{"compound": "CaIn2Zn3", "space_group": "P4/mmm", "method": "DFT-r2SCAN", "remark": "doubtful", "DOS near EF (about ±0.4 eV) [states/eV per atom]": 0.337}
{"compound": "Co4NiPtGa6", "space_group": "I4/mmm", "system": "at 10 GPa", "method": "r²SCAN+SOC", "DOS near EF (about ±0.4 eV) [states/eV per atom]": 0.353}
{"compound": "Zr3Sc3Ru2Pd4", "space_group": "I4/mmm", "method": "DFT-HSE06", "DOS near EF (about ±0.4 eV) [states/eV per atom]": 0.491}
{"compound": "CaAuCuSi2", "space_group": "F222", "method": "DFT-r2SCAN", "DOS near EF (about ±0.4 eV) [states/eV per atom]": 0.299, "maximum phonon frequency at Γ (simulation cell) [cm⁻¹]": 433.3}
{"compound": "WF5", "space_group": "C2/c", "method": "optB88-vdW", "DOS near EF (about ±0.4 eV) [states/eV per atom]": 0.642}
{"compound": "Ba5Ca3Cd2", "space_group": "P1", "method": "DFT-PBEsol", "DOS near EF (about ±0.4 eV) [states/eV per atom]": 1.229, "G_VRH [GPa]": 8.13, "Young's modulus (Voigt–Reuss–Hill average) [GPa]": 20.50, "maximum phonon frequency at Γ (simulation cell) [cm⁻¹]": 128.6, "Ca4Cd–Ba4Cd mixing energy (I4/m endmembers as reference) [meV atom⁻¹]": 22.48, "Poisson's ratio (Hill)": 0.260}
{"compound": "Hf3Ti3Fe4Ni2", "space_group": "I4/mmm", "method": "DFT-PBEsol", "DOS near EF (about ±0.4 eV) [states/eV per atom]": 0.854, "G_VRH [GPa]": 55.51, "Young's modulus (Voigt–Reuss–Hill average) [GPa]": 151.4, "maximum phonon frequency at Γ (simulation cell) [cm⁻¹]": 262.9, "Hf3Fe2Ni–Ti3Fe2Ni mixing energy (P4/mmm endmembers as reference) [meV atom⁻¹]": 28.85, "Poisson's ratio (Hill)": 0.364}
{"compound": "Sc6CuAuIn4", "space_group": "I4/mmm", "system": "under biaxial strain of -1.5% in the (001) plane", "method": "DFT-r2SCAN", "DOS near EF (about ±0.4 eV) [states/eV per atom]": 0.779, "strain energy [meV atom⁻¹]": 1.869, "average in-plane stress (tensile positive) [GPa]": -0.949}
{"compound": "La10MgCd", "space_group": "I4/mmm", "method": "DFT-HSE06", "DOS near EF (about ±0.4 eV) [states/eV per atom]": 1.177}
{"compound": "Sc4Ti2MgZnN2", "space_group": "I4/mmm", "method": "DFT-HSE06", "DOS near EF (about ±0.4 eV) [states/eV per atom]": 0.396, "G_VRH [GPa]": 95.97, "Young's modulus (Voigt–Reuss–Hill average) [GPa]": 228.1, "maximum phonon frequency at Γ (simulation cell) [cm⁻¹]": 550.0, "Poisson's ratio (Hill)": 0.188, "longitudinal sound velocity vl (polycrystalline) [km s⁻¹]": 7.887}
{"compound": "Ti3TaO7", "space_group": "C2221", "method": "DFT-PBEsol", "DOS near EF (about ±0.4 eV) [states/eV per atom]": 0.618, "spin polarization near EF [%]": 30.63, "largest local magnetic moment (spin contribution) [μ_B]": 0.374}
{"compound": "TiNb3Cu2Al6", "space_group": "R3m", "method": "DFT-r2SCAN", "DOS near EF (about ±0.4 eV) [states/eV per atom]": 0.453, "maximum phonon frequency at Γ (simulation cell) [cm⁻¹]": 544.8, "Nb2CuAl3–Ti2CuAl3 mixing energy (R-3m endmembers as reference) [meV atom⁻¹]": 7.494}
{"compound": "SrCaIn2Sn8", "space_group": "C2/m", "method": "DFT-HSE06", "DOS near EF (about ±0.4 eV) [states/eV per atom]": 0.364, "SrInSn4–CaInSn4 mixing energy (Immm endmembers as reference) [meV atom⁻¹]": 2.753}
{"compound": "YAu2In", "space_group": "I4/mmm", "method": "HISS", "DOS near EF (about ±0.4 eV) [states/eV per atom]": 0.327, "maximum phonon frequency at Γ (simulation cell) [cm⁻¹]": 170.3}
{"compound": "Pd3PtS8", "space_group": "P-3m1", "method": "DFT (LDA)", "DOS near EF (about ±0.4 eV) [states/eV per atom]": 0.305}
{"compound": "RuNi3Si8", "space_group": "Pm-3m", "system": "+0.8% biaxial strain in the (001) plane", "method": "TPSS", "DOS near EF (about ±0.4 eV) [states/eV per atom]": 0.239}